First-principles data

Mo(110) surface with a 1/2 ML (2×1) oxygen overlayer in threefold sites, surface Mo atom (bonded to O and 10 Mo, and to F and Cl of the adsorbate; 1.1 Å below the adsorbate-free surface's top heavy atom; one of 2 alike) beside reacted ClF3 (split into Cl (on Mo) and 3 × F (on Mo)), areal coverage of 0.89 per square nanometer by r2SCAN ΔSCF on r2SCAN+rVV10 geometries (remark: its lab check passed, but had no case like this; other products may be lower) → Mo 3d5/2 binding energy (referenced to the Fermi level, calibrated to one measured line) 228.35 eV, molybdenum 3d5/2 core-electron binding energy shift (ΔCEBE) from the same level in the substrate 0.45 eV, Mo 3d5/2 initial-state shift vs. the substrate line 0.57 eV, relaxation contribution to the Mo 3d5/2 chemical shift with respect to the substrate peak -0.12 eV
clean rutile TiO$_2$(110) surface, Mo atom (in F4Mo; bonded to 4 F, and to 2 O of the surface) of reacted MoF6 (split into F4MoO (with O from the slab, on O and Ti) and 2 × F (on Ti)), areal coverage of 0.87 per square nanometer by PBEsol ΔSCF on r2SCAN+rVV10 geometries (remark: its lab check passed, but had no case like this; its calibration, in a metal, may not carry over; other products may be lower; less sure, as electrons probably drifted into a level that the hole pulls down; functionals disagree widely; less sure for a transition metal in a compound) → BE(Mo 3d5/2) relative to E$_{vac}$ of the surface prior to adsorption (single-line experimental calibration) 238.42 eV
Al(111) (clean surface), Mo atom (in F4Mo; bonded to 4 F, and to Al of the surface) of reacted MoF6 (split into F4Mo (on Al) and 2 × F (on Al)), areal coverage of 0.91 per square nanometer by r2SCAN ΔSCF on r2SCAN+rVV10 geometries (remark: its lab check passed, but had no case like this; its calibration, in a metal, may not carry over; other products may be lower; less sure for a transition metal in a compound) → Mo 3d5/2 binding energy (referenced to the Fermi level, calibrated to one measured line) 228.49 eV
β-Si$_3$N$_4$(0001) termination carrying 6.0 NH$_2$ + 6.0 NH per nm², Mo atom (in a molecule with no bond to the surface; bonded to 4 N) of intact adsorbed Mo(NtBu)2(NMe2)2, areal coverage of 0.67 per square nanometer by PBEsol ΔSCF on r2SCAN+rVV10 geometries (remark: its lab check passed, but had no case like this; its calibration, in a metal, may not carry over; less sure for a transition metal in a compound) → BE(Mo 3d5/2) relative to E$_{vac}$ of the surface prior to adsorption (single-line experimental calibration) 234.32 eV